Simulation summary

Formula & Symmetry & Case & Method & Remark & Result \\
\hline
hexagonal gadolinium oxide & P$\bar{3}$m1, trigonal & - & PBEsol+U & - & maximum local spin moment 6.849 μ_B \\
Y6As3TeS2 & C2/m & neutral Te-on-As antisite (site 1 of 2), 36-atom cell, from the pure elements & PBEsol & doubtful: it relaxed to a cell whose proportions differ from the given one's by over 8% & E$_{f}$ 1.04 eV \\
zinc silicate (Zn$_{2}$SiO$_{4}$) & I$\bar{4}$2m, tetragonal & (100)-oriented surface, slab thickness = 4.7 Å & rigid-ion Morse (force field) & - & surface energy 1.22 J m-2 \\
AlB2-type zirconium diboride & P6/mmm, hexagonal & point defect Mg$_{\mathrm{Zr}}$, 1-in-8 replacement & HSE06 & - & mean density of states in a window of roughly ±0.4 eV centred on E$_{F}$ 0.117 states/eV per atom \\
In5PAs4 & Imm2 & (100) surface, 8.5 Å film & mBEEF & - & electron affinity (EA) 4.13 eV \\
lanthanum silver oxide La$_{3}$AgO$_{6}$ & P2/m, monoclinic & (110)-oriented surface, slab thickness = 12.7 Å & HSE06 & - & electron affinity (EA) 3.87 eV \\
intermetallic Hf$_{2}$NbMn$_{8}$Al & P3m1, trigonal & point defect Al$_{\mathrm{Mn}}^{×}$ (next to 6 Mn), 36-atom supercell, referenced to the pure elements & r2SCAN & doubtful & E$_{f}$ -2.55 eV \\
lanthanum iron aluminum oxide La$_{2}$FeAlO$_{6}$ & C2/m, monoclinic & point defect Mn$_{\mathrm{Fe}}$, 1-in-4 replacement & r2SCAN & not the ground state & total spin magnetic moment of the cell 19 μ_B; maximum local spin moment 4.039 μ_B \\
RuCo$_{3}$Ge$_{3}$Si & R3, rhombohedral & - & r2SCAN+rVV10 & - & mean density of states in a window of roughly ±0.4 eV centred on E$_{F}$ 0.347 states/eV per atom; spin polarization around the Fermi energy -12.04 %; maximum local spin moment 1.052 μ_B \\
niobium manganese phosphide NbMn$_{4}$P$_{2}$ & P4$_{2}$/mnm, tetragonal & (001)-oriented surface, slab thickness = 7.2 Å & HISS & - & work function φ 3.97 eV \\
Cs2InCrI3Cl3 & Fmm2 & - & TPSS & - & maximum local spin moment 2.982 μ_B \\
ZrTa3Ir4Si4 & Pm & Nb substituting for Ta (next to 6 Ir, 5 Si and 4 Ta), 1 in 6 & PBEsol & - & substitution energy E$_{sub}$ -0.17 eV \\
intermetallic Zr$_{2}$AuZn & P4/mmm, tetragonal & (110)-oriented surface, slab thickness = 6.6 Å & r2SCAN & - & surface energy 1.56 J m-2 \\
ScTi2VO6 & R3 & neutral Ti interstitial, 40-atom cell & r2SCAN & doubtful & maximum atomic displacement in the host lattice 0.298 Å \\
cubic barium disilicide & - & point defect Mg$_{\mathrm{Si}}$, 1-in-16 replacement & r2SCAN & - & a 6.794 Å; avg. dopant–NN distance (3 neighbors) 2.610 Å; relative variation of the volume per atom 2.403 % \\
intermetallic DyAgPb & P6$_{3}$mc, hexagonal & (11$\bar{2}$0)-oriented surface, slab thickness = 4.8 Å & PBEsol & - & calculated VBM–CBM gap 0.00 eV \\